We ran DFT (r2SCAN) on Pd5GeAs (P4/mmm) and found that its shear modulus is 43.2 GPa, its Young's modulus is 119 GPa, its Poisson ratio is 0.38, its density is 10.4 g/cm³, its hydrostatic bulk modulus is 165 GPa and its universal anisotropy index is 0.36.

When Zr<sub>6</sub>WGa<sub>2</sub> (P-62m, hexagonal) is calculated with DFT (r2SCAN), the shear modulus is 41.1 GPa, the Young's modulus is 110 GPa, the Poisson ratio is 0.34, the density is 7.69 g/cm³, the hydrostatic bulk modulus is 110 GPa and the universal anisotropy index is 2.3.

We ran DFT (r2SCAN) on TbB2C2 (P4/mbm) and found that its shear modulus is 135 GPa, its Young's modulus is 327 GPa, its Poisson ratio is 0.21, its density is 6.62 g/cm³, its hydrostatic bulk modulus is 166 GPa and its universal anisotropy index is 0.86.

When Y2Te2S (Ibam) is calculated with r2SCAN+rVV10, the shear modulus is 23.8 GPa, the Young's modulus is 63.0 GPa, the Poisson ratio is 0.33, the density is 5.28 g/cm³, the hydrostatic bulk modulus is 58.7 GPa and the universal anisotropy index is 0.77.

When ZrFeRh<sub>4</sub>Zn<sub>2</sub> (P4/mmm, tetragonal) is calculated with DFT (r2SCAN), the shear modulus is 86.8 GPa, the Young's modulus is 227 GPa, the Poisson ratio is 0.31, the density is 10 g/cm³, the hydrostatic bulk modulus is 199 GPa and the universal anisotropy index is 0.24.

When layered double perovskite Cs<sub>4</sub>CdSb<sub>2</sub>Cl<sub>12</sub> is calculated with r2SCAN+rVV10, the shear modulus is 9.4 GPa, the Young's modulus is 24.0 GPa, the Poisson ratio is 0.28, the density is 3.66 g/cm³, the hydrostatic bulk modulus is 18.4 GPa and the universal anisotropy index is 0.09.

We ran DFT (r2SCAN) on Fe<sub>2</sub>Ni<sub>8</sub>Ir (C2/m, monoclinic) and found that its shear modulus is 100 GPa, its Young's modulus is 261 GPa, its Poisson ratio is 0.30, its density is 10.4 g/cm³, its hydrostatic bulk modulus is 221 GPa and its universal anisotropy index is 1.1.

We ran DFT (r2SCAN) on TlCu<sub>2</sub>S<sub>2</sub> (I4/mmm, tetragonal) and found that its shear modulus is 19.4 GPa, its Young's modulus is 51.1 GPa, its Poisson ratio is 0.32, its density is 6.83 g/cm³, its hydrostatic bulk modulus is 46.7 GPa and its universal anisotropy index is 0.51.

When BaCoZnGa<sub>2</sub> (P4/mmm, tetragonal) is calculated with DFT (r2SCAN), the shear modulus is 44.1 GPa, the Young's modulus is 109 GPa, the Poisson ratio is 0.23, the density is 6.43 g/cm³, the hydrostatic bulk modulus is 67.3 GPa and the universal anisotropy index is 1.3.

Experiment gives Cs2O (R-3m) a density of 4.65 g/cm³ (hexagonal, 298 K). When anti-CdCl2-type Cs2O (R-3m) is calculated with r2SCAN+rVV10, the shear modulus is 6.3 GPa, the Young's modulus is 16.5 GPa, the Poisson ratio is 0.31, the density is 4.89 g/cm³, the hydrostatic bulk modulus is 13.9 GPa and the universal anisotropy index is 0.47.

We ran DFT (r2SCAN) on Sc<sub>5</sub>NiAl<sub>4</sub> (P4/mmm, tetragonal) and found that its shear modulus is 42.9 GPa, its Young's modulus is 110 GPa, its Poisson ratio is 0.29, its density is 3.52 g/cm³, its hydrostatic bulk modulus is 86.6 GPa and its universal anisotropy index is 4.3.

We ran DFT (r2SCAN) on BaGa<sub>2</sub>O<sub>4</sub> (barium gallate) (Ama2, orthorhombic) and found that its shear modulus is 35.7 GPa, its Young's modulus is 93.6 GPa, its Poisson ratio is 0.31, its density is 5.12 g/cm³, its hydrostatic bulk modulus is 80.9 GPa and its universal anisotropy index is 0.23.

We ran r2SCAN+rVV10 on C<sub>13</sub>H<sub>8</sub>BrNOS (P2<sub>1</sub>, monoclinic) and found that its shear modulus is 4.8 GPa, its Young's modulus is 12.5 GPa, its Poisson ratio is 0.31, its density is 1.84 g/cm³, its hydrostatic bulk modulus is 10.7 GPa and its universal anisotropy index is 1.9.

We ran r2SCAN+rVV10 on Zr<sub>3</sub>Te<sub>4</sub>S<sub>2</sub> (P3m1, trigonal) and found that its shear modulus is 20.8 GPa, its Young's modulus is 50.7 GPa, its Poisson ratio is 0.22, its density is 5.54 g/cm³, its hydrostatic bulk modulus is 26.9 GPa and its universal anisotropy index is 2.0.

We ran DFT (r2SCAN) on Ag<sub>2</sub>Al<sub>2</sub>SnS<sub>6</sub> (C2/m, monoclinic) and found that its shear modulus is 15.6 GPa, its Young's modulus is 41.0 GPa, its Poisson ratio is 0.31, its density is 3.98 g/cm³, its hydrostatic bulk modulus is 14.0 GPa and its universal anisotropy index is 87.

Experimentally, CsBiGeS4 (monoclinic) has a density of 4.482 g/cm³ (153 K, calculated from X-ray cell). When CsBiGeS<sub>4</sub> (P2<sub>1</sub>/c, monoclinic) is calculated with r2SCAN+rVV10, the shear modulus is 13.2 GPa, the Young's modulus is 32.6 GPa, the Poisson ratio is 0.24, the density is 4.55 g/cm³, the hydrostatic bulk modulus is 20.6 GPa and the universal anisotropy index is 1.2.